Calculations on a scandium–carbon defect pair (Sc_Si–C_i) in 4H-CSi (No. 186) (4H polytype, charge +1, on the Si site with 4 C at 1.88 to 1.89 Å and the C site with 4 Si at 1.89 Å, atom: C with 1 C at 1.26 Å, 1 Si at 1.82 Å and 1 Sc at 2.23 Å, part of the defect) with HSE06 ΔSCF on r2SCAN geometries (remark: such values missed their lab check) yield a C 1s core-level binding energy shift relative to the average over C sites in the perfect crystal of 1.92 eV. With r²SCAN, we obtain for the F-43m GaAs host with boron incorporated at 1.56% of the gallium lattice positions (3.4×10²⁰ cm⁻³) (periodically doped with neutral impurities, r2SCAN cell parameters from before doping) an average linear lattice strain if the cell were allowed to relax of -0.242 % and a dopant lattice expansion coefficient β = (Δa/a)/N of -7.04 Å^3. Calculations on an O atom (bonded to 3 In at 2.05 to 2.14 Å) in amorphous In-Zn oxide (In:Zn = 2:1) (defect-free, quenched sample 5) with r2SCAN with semicore states (remark: such values missed their lab check; a learned potential made the glass) yield a NQCC C_Q for ¹⁷O of 5.98 MHz. With RPBE//r2SCAN+rVV10, we obtain for the reaction O-H* + MgCp2 → O-Mg(C5H5)* + CpH (first ligand exchange) on wurtzite ZnO(10-10), hydroxylated with 3.0 nm⁻² terminal OH, 3.0 nm⁻² bridging OH and 3.0 nm⁻² H2O (lateral cell area of 1.34 nm²) (remark: not checked against measurements; other bonds change too) a ΔE_ads before reaction (negative if bound) of 0.48 eV, a reaction energy after desorption of the gaseous product, relative to the separated reactants of -0.55 eV, a pre-desorption reaction energy, from separated reactants to adsorbed products of -0.36 eV and an E_des of the gaseous product of -0.20 eV. With transition-state theory with Eckart tunneling on ωB97M-V//ωB97X-D3(BJ), we obtain for the silylation channel of the gas-phase RuOF4 + SiH2Cl2 reaction leading to RuO(SiHCl2)F3 + HF (remark: not checked against measurements) a log10 of the ratio of reaction rate to collision rate at 100 °C in the high-pressure limit of -23.6, a log10 of the ratio of reaction rate to collision rate at 200 °C in the high-pressure limit of -19.8, a log10 of the ratio of reaction rate to collision rate at 300 °C in the high-pressure limit of -17.2 and a log10 of the ratio of reaction rate to collision rate at 400 °C in the high-pressure limit of -15.4. Calculations on a dangling bond on oxygen bridging two hafnium atoms, with hydrogen introduced, near the interface of an amorphous HfO2 film on a single layer of MoS2 (z = 1.2 Å into amorphous HfO2, with z = 0 at interface 1) with HSE06+D3(BJ) (remark: one site in one model; a lower structure may be missing; not checked against measurements) yield a detachment energy of hydrogen as a free atom, with the charge state staying at 0 of 5.14 eV, an E_b (>0 bound, free H atom reference) with E_F at the VBM of ML MoS2 of 5.14 eV, an atomic H binding energy (positive if bound), E_F at mid-gap of single-layer MoS2 of 4.52 eV and a binding energy (positive if bound) relative to a free H atom, Fermi level at the CBM of monolayer MoS2 of 3.46 eV. With r2SCAN+rVV10, we obtain for the ligand transfer F* + Al(C2H5)3 → C2H5* + AlF(C2H5)2, which hands C2H5 to a top In atom (originally bonded to 6 F) on InF3(01-12) surface (A = 1.17 nm² per surface cell) (remark: this method missed its lab check on barriers; a lower path may exist; a more strongly bound state lies off this path; the saddle may be that of another motion) an overall barrier height with desorption, max(E_j − E_i) for state j after state i of 1.76 eV. Calculations on a shorted capacitor of tetragonal (P42/nmc) HfO2 (100) between RuAl(110) electrodes (8 cation planes thick, clamped to the polar phase's lattice, pseudocubic indices, fourfold axis in the plane along the polar phase's long axis, CsCl-type RuAl strained to fit the film, abrupt single-domain model) with PBEsol on r2SCAN+rVV10 geometries (remark: not checked against measurements; the film's middle turned polar) yield a total energy of the capacitor minus that of its polar-film counterpart of 22 meV per formula unit.